transition-state theory on rev-vdW-DF2//r2SCAN+rVV10 run on bare TiN(100) surface, MoO2Cl2 adsorbed on a full inhibitor layer of 1,3-dimethylimidazol-2-ylidene (bound by IMe → C5H7N2* + ½ H2; 3.4 per nm²), less one molecule per cell,, 1.78 nm² supercell (remark: not checked against measurements; its electronic state is in doubt; with estimated vibrations) finished: Arrhenius activation energy of molecular desorption (400 °C) = 3.99 eV, log10 of the rate constant of molecular desorption in s⁻¹ (250 °C) = -19.3, log10 of the rate constant of molecular desorption in s⁻¹ (400 °C) = -10.8, log10 of the rate constant of molecular desorption in s⁻¹ (550 °C) = -5.3
transition-state theory on r2SCAN+rVV10 run on amorphous Al2O3 with 7.2 OH per nm², methylsilane adsorbed, 1.11 nm² cell (remark: not checked against measurements; includes a surface proton's move; one patch of a glass that a learned potential made; the slab has a lower form) finished: Arrhenius activation energy of molecular desorption (250 °C) = 0.42 eV, log10 of the prefactor of molecular desorption in s⁻¹ (250 °C) = 15.7, log10 of the rate constant of molecular desorption in s⁻¹ (150 °C) = 10.6, log10 of the rate constant of molecular desorption in s⁻¹ (250 °C) = 11.6, log10 of the rate constant of molecular desorption in s⁻¹ (350 °C) = 12.2, log10 of the rate constant of molecular desorption in s⁻¹ (450 °C) = 12.7
transition-state theory on r2SCAN+rVV10 run on amorphous SiO2 with 4.1 OH per 100 Å² of surface, tetrakis(dimethylamido)titanium adsorbed, 1.45 nm² supercell (remark: not checked against measurements; one patch of a glass that a learned potential made; the slab has a lower form) finished: Arrhenius activation energy of molecular desorption (250 °C) = 1.21 eV, log10 of the prefactor of molecular desorption in s⁻¹ (250 °C) = 20.3, log10 of the rate constant of molecular desorption in s⁻¹ (150 °C) = 5.9, log10 of the rate constant of molecular desorption in s⁻¹ (250 °C) = 8.7, log10 of the rate constant of molecular desorption in s⁻¹ (350 °C) = 10.6, log10 of the rate constant of molecular desorption in s⁻¹ (450 °C) = 11.9
transition-state theory on rev-vdW-DF2//r2SCAN+rVV10 run on bare Ru(0001) surface, pentakis(dimethylamido)tantalum adsorbed on a full inhibitor layer of bis(dimethylamino)dimethylsilane (bound by SiMe2(NMe2)2 → SiC6H17N2* + ½ H2; 1.9 per nm²), less one molecule per cell,, 1.57 nm² supercell (remark: not checked against measurements; with estimated vibrations) finished: Arrhenius activation energy of molecular desorption (250 °C) = 0.93 eV, log10 of the rate constant of molecular desorption in s⁻¹ (150 °C) = 8.6, log10 of the rate constant of molecular desorption in s⁻¹ (250 °C) = 10.7, log10 of the rate constant of molecular desorption in s⁻¹ (350 °C) = 12.1
transition-state theory on optB88-vdW//r2SCAN+rVV10 run on amorphous HfO2 with 6.7 OH per 100 Å² of surface, trichloro(cyclopentadienyl)hafnium adsorbed on a full inhibitor layer of (dimethylamino)trimethylsilane (bound by SiMe3(NMe2) + H* → SiC3H9* + C2H7N; 2.5 per nm²), 1.19 nm² supercell (remark: not checked against measurements; one patch of a glass that a learned potential made; with estimated vibrations) finished: Arrhenius activation energy of molecular desorption (250 °C) = 0.82 eV, log10 of the rate constant of molecular desorption in s⁻¹ (150 °C) = 8.0, log10 of the rate constant of molecular desorption in s⁻¹ (250 °C) = 9.8, log10 of the rate constant of molecular desorption in s⁻¹ (350 °C) = 11.1
transition-state theory on HSE06-D3(BJ)//r2SCAN+rVV10 run on amorphous Si3N4 with surface densities of 4.3 NH2 and 4.3 NH per nm², tetrakis(dimethylamido)titanium adsorbed on a full inhibitor layer of acetic acid (bound by AcOH + NH2* → C2H3O2* + NH3; 4.3 per nm²), 1.16 nm² supercell (remark: not checked against measurements; one patch of a glass that a learned potential made; the slab has a lower form; with estimated vibrations) finished: Arrhenius activation energy of molecular desorption (250 °C) = 0.72 eV, log10 of the rate constant of molecular desorption in s⁻¹ (150 °C) = 10.2, log10 of the rate constant of molecular desorption in s⁻¹ (250 °C) = 11.9, log10 of the rate constant of molecular desorption in s⁻¹ (350 °C) = 13.0
transition-state theory on optB88-vdW//r2SCAN+rVV10 run on bare W(110) surface, HfI4 adsorbed on a full inhibitor layer of butylphosphonic acid (bound by BuPO3H2 → PC4H10O3* + ½ H2; 5.4 per nm²), 1.48 nm² supercell (remark: not checked against measurements; with estimated vibrations) finished: Arrhenius activation energy of molecular desorption (250 °C) = 0.67 eV, log10 of the rate constant of molecular desorption in s⁻¹ (150 °C) = 9.8, log10 of the rate constant of molecular desorption in s⁻¹ (250 °C) = 11.3, log10 of the rate constant of molecular desorption in s⁻¹ (350 °C) = 12.3
transition-state theory on r2SCAN+rVV10 run on bare Mo(110) surface, tricarbonyl(trimethylenemethane)ruthenium adsorbed on a full inhibitor layer of trimethoxy(propyl)silane (bound by Si(nPr)(OMe)3 → SiC5H13O2* + CH2O* + ½ H2; 2.0 per nm²), less one molecule per cell,, 1.54 nm² supercell (remark: not checked against measurements; the adsorbed molecule has taken so much charge that it has all but reacted; with estimated vibrations) finished: Arrhenius activation energy of molecular desorption (250 °C) = 5.65 eV, log10 of the prefactor of molecular desorption in s⁻¹ (250 °C) = 19.8, log10 of the rate constant of molecular desorption in s⁻¹ (150 °C) = -47.5, log10 of the rate constant of molecular desorption in s⁻¹ (250 °C) = -34.6, log10 of the rate constant of molecular desorption in s⁻¹ (350 °C) = -25.9
transition-state theory on optB88-vdW//r2SCAN+rVV10 run on bare Ta(110), MoCl5 adsorbed, 1.23 nm² cell (remark: not checked against measurements; a lower, reacted state exists) finished: Arrhenius activation energy of molecular desorption (250 °C) = 7.46 eV, log10 of the rate constant of molecular desorption in s⁻¹ (150 °C) = -69.9, log10 of the rate constant of molecular desorption in s⁻¹ (250 °C) = -52.9, log10 of the rate constant of molecular desorption in s⁻¹ (350 °C) = -41.4, log10 of the rate constant of molecular desorption in s⁻¹ (450 °C) = -33.1
transition-state theory on HSE06-D3(BJ)//r2SCAN+rVV10 run on amorphous TiO2 with 4.1 OH per 100 Å² of surface, bis(ethylcyclopentadienyl)ruthenium adsorbed on a full inhibitor layer of acetylacetone (enol) (bound by Hacac + OH* → C5H7O2* + H2O; 2.0 per nm²), less one molecule per cell,, 1.46 nm² supercell (remark: not checked against measurements; one patch of a glass that a learned potential made; with estimated vibrations) finished: Arrhenius activation energy of molecular desorption (250 °C) = 1.05 eV, log10 of the rate constant of molecular desorption in s⁻¹ (150 °C) = 5.7, log10 of the rate constant of molecular desorption in s⁻¹ (250 °C) = 8.1, log10 of the rate constant of molecular desorption in s⁻¹ (350 °C) = 9.8
transition-state theory on r2SCAN+rVV10 run on bare Cu(111) surface, HfCl4 adsorbed on a full inhibitor layer of iodoethane (bound by EtI → C2H5* + I*; 2.7 per nm²), less one molecule per cell,, 1.48 nm² supercell (remark: not checked against measurements; with estimated vibrations) finished: Arrhenius activation energy of molecular desorption (250 °C) = 1.31 eV, log10 of the prefactor of molecular desorption in s⁻¹ (250 °C) = 16.8, log10 of the rate constant of molecular desorption in s⁻¹ (150 °C) = 1.2, log10 of the rate constant of molecular desorption in s⁻¹ (250 °C) = 4.2, log10 of the rate constant of molecular desorption in s⁻¹ (350 °C) = 6.3